compound & space group & case & functional & remark & result \\
\hline
AuRhBa$_2$ & No. 160 & - & DFT-LDA & - & density of states within about 0.2 eV of the Fermi level 0.855 states/eV per atom \\
Cd2HgSeTe2 & Imm2 & - & r²SCAN & - & density 7.880 g/cm³; mean distance to the nearest neighbour 2.907 Å; lattice constant a 4.204 Å; lattice constant b 5.925 Å; lattice constant c 12.85 Å; mean distance from the Cd site to its 6 nearest neighbours 2.979 Å \\
Al$_2$Cu$_6$CoRh$_3$ & No. 8 & - & HSE & - & volume 12.8 Å³/atom \\
Y6FeBi2 & P-62m & - & HSE & doubtful: it includes the strain energy of another functional's geometry & formation energy -0.51 eV/atom \\
Mn$_3$CrTe$_8$ & No. 166 & - & PBEsol+DMFT & - & largest lasting moment of a d shell in the paramagnet 3.140 μB; largest instantaneous moment of a d shell 3.393 μB \\
CuAg$_2$Co$_3$ & No. 12 & - & SevenNet-0 (machine-learned potential) & doubtful: it relaxed to a cell whose proportions differ from the given one's by over 8% & shear modulus (Hill average) 33.78 GPa; Young's modulus (Hill average) 93.53 GPa; Poisson's ratio (Hill average) 0.385; longitudinal speed of sound in a polycrystal 4.361 km/s; transverse speed of sound in a polycrystal 1.889 km/s; elastic Debye temperature 267.9 K \\
InCo$_3$Fe$_2$ & No. 12 & - & r²SCAN & doubtful: it includes the strain energy of another functional's geometry & formation energy 0.07 eV/atom \\
Ga$_2$ZnV & No. 119 & -1.2% uniaxial strain along [001] & r²SCAN & - & mean transverse strain 0.211 % \\
Co$_3$MnHf$_2$ & No. 166 & -1% biaxial strain in the (0001) plane & GGA-PBEsol & - & density of states within about 0.2 eV of the Fermi level 1.147 states/eV per atom; spin polarisation near the Fermi level 6.54 %; largest spin moment on one atom 1.762 μB; orbital moment of the most magnetic element -0.001 μB; energy relative to the unstrained cell 2.915 meV/atom; mean in-plane stress, positive in tension -3.527 GPa \\
CdPt$_2$Mo & No. 123 & - & DFT-LDA & - & volume 15.4 Å³/atom \\
PdCuMg$_4$Ge$_2$ & No. 187 & +2% uniaxial strain along [1-100] & LDA (VWN) & - & density of states within about 0.2 eV of the Fermi level 0.358 states/eV per atom \\
Al$_4$Cu$_4$La$_3$ & No. 217 & - & GGA-PBEsol & - & volume 19.9 Å³/atom \\
HfLa$_2$CaO$_6$ & No. 187 & - & B3PW91 & - & onset of strong absorption (10 per μm) 6.292 eV; reflectance at 589 nm 10.39 %; refractive index at 589 nm 1.951; extinction coefficient at 589 nm 0.001; refractive index at 193 nm 2.510; extinction coefficient at 193 nm 0.181 \\
Mo$_2$NbHfN$_4$ & No. 164 & P-3m1 order with 0% unlike pairs & GGA-PBEsol & - & density of states within about 0.4 eV of the Fermi level 0.463 states/eV per atom; energy relative to the P3m1 order -2.113 meV/atom \\
C6H14AgN4O12 & P-1, No. 2 & (001) plane strained biaxially by +2%, remaining dimensions unchanged & r²SCAN+D3(BJ) & - & energy relative to the unstrained cell 1.268 meV/atom; mean in-plane stress, positive in tension 1.046 GPa \\
VMgO$_3$ & No. 63 & - & MACE-MPA-0 (machine-learned potential) & - & bulk modulus 102 GPa \\
InSiP & No. 160 & - & BLYP & - & volume 25.6 Å³/atom \\
Zn$_2$Ag$_3$CuSr$_4$ & No. 8 & +2% biaxial strain in the (001) plane & PET-OMat-S (machine-learned potential) & - & energy relative to the unstrained cell 3.318 meV/atom; mean in-plane stress, positive in tension 0.956 GPa \\
Ca$_7$As$_3$O$_2$ & No. 139 & - & MACE-MPA-0 (machine-learned potential) & without LO-TO splitting & highest zone-center phonon 369 cm-1 \\
LiBaAgHfS4 & P-42c & - & HSE & - & density 4.728 g/cm³; mean distance to the nearest neighbour 2.533 Å; lattice constant a 6.840 Å; lattice constant c 8.389 Å; mean distance from the Li site to its 4 nearest neighbours 2.509 Å \\
TaV$_2$C$_2$ & No. 15 & - & HSE & - & lowest optical phonon at the zone centre (negative if imaginary) 149.6 cm⁻¹ \\
Ti$_2$TaCa$_3$O$_9$ & No. 164 & - & r²SCAN & - & formation energy -3.34 eV/atom \\
NiLaO$_2$ & No. 166 & - & MGGAC & - & magnetic moment 0.25 μB/atom \\
AgBa$_2$SbO$_6$ & No. 87 & - & revTPSS & - & electron effective mass 2.29 m_e \\